Calculated properties

compound  symmetry  case  theory  remark  surface energy γ [J m-2]  experiment
α-elemental iron  -  (111) face, t_film = 4.0 Å  EAM (force field)  -  2.65  Fe (Im-3m): mean surface energy 2.1 J/m² (generally measured just below the melting point)
CoCu  C2/m  (100) surface, 10.1 Å film  PET-OMat-S (machine-learned potential)  -  1.72  -
antifluorite dimagnesium germanide  Fm-3m, No. 225  (311) face, t_film = 17.3 Å  PBEsol+D3(BJ)  -  1.55  -
fcc calcium metal  Fm-3m, No. 225  (110) face, t_film = 9.8 Å  PBE  -  0.53  -
intermetallic Au5Ag  C2/m, No. 12  (100) face, t_film = 21.5 Å  LDA  doubtful: it includes the strain energy of another functional's geometry  1.18  -
tungsten molybdenum nitride (WMoN)  R3m, No. 160  (11-20) face, t_film = 4.3 Å  PBEsol  -  3.13  -
Y2O3 (yttrium(III) oxide)  Pbcn, No. 60  (010) face, t_film = 5.8 Å  rSCAN  doubtful: it includes the strain energy of another functional's geometry  1.56  Y2O3 (cubic, Ia-3): mean surface energy 1.66 J/m² (surface enthalpy)
C54 titanium disilicide  Fddd, No. 70  (100) face, t_film = 8.4 Å  RPBE  doubtful: it includes the strain energy of another functional's geometry  1.91  -
cobalt nickel silicide (CoNiSi4)  I4_1/amd, No. 141  (110) face, t_film = 3.8 Å  LDA  doubtful: it includes the strain energy of another functional's geometry  1.90  -
indium gallium sulfide (InGaS3)  C2/m, No. 12  (001) face, t_film = 7.0 Å  r²SCAN  doubtful: a label or description may not fit the structure that was computed  0.49  -
AgHF2 (silver hydrogen difluoride)  R-3m, No. 166  (10-10) face, t_film = 8.9 Å  r²SCAN  -  0.33  -
hafnium tungsten oxide (HfWO4)  Cmmm, No. 65  (100) face, t_film = 6.8 Å  LDA  doubtful: it includes the strain energy of another functional's geometry  1.13  -
platinum nickel germanide (PtNiGe2)  Pmc2_1, No. 26  (010) face, t_film = 11.9 Å  PBEsol  -  1.89  -
iron palladium silicide (FePdSi2)  P2_1, No. 4  (001) face, t_film = 4.7 Å  r²SCAN  doubtful: it includes the strain energy of another functional's geometry  1.22  -
NbFeSb  F-43m  (110) surface, 16.8 Å film  PBE  doubtful  1.93  -
rhombohedral Sb  R-3m  (10-11) surface, 10.8 Å film  PBE+D3(BJ)  -  0.48  -
InGaAsSb  R3m  (11-20) surface, 6.4 Å film  WC  doubtful: it includes the strain energy of another functional's geometry  0.45  -
scandium gallium oxide (ScGaO3)  Pnma, No. 62  (001) face, t_film = 7.5 Å  PBEsol  -  1.51  -
intermetallic Ta2MoCo9  R-3m, No. 166  (0001) face, t_film = 12.3 Å  EAM (force field)  -  2.19  -
zirconium titanium nitride (ZrTi2N3)  Immm, No. 71  (001) face, t_film = 13.9 Å  PET-MAD-S 1.6 (machine-learned potential)  -  3.14  -
mercury zinc selenide (HgZnSe2)  P3m1, No. 156  (11-20) face, t_film = 6.3 Å  PBE  -  0.15  -
scandium indium nitride (ScInN2)  C2/m, No. 12  (010) face, t_film = 6.5 Å  PBE  -  1.85  -
MgZnO2  Pmn21  (100) surface, 8.3 Å film  rigid-ion Morse (force field)  -  1.27  -
face-centered cubic gold  -  (110) face, t_film = 7.2 Å  EAM (force field)  -  0.98  Au (fcc, Fm-3m): mean surface energy 1.4 J/m²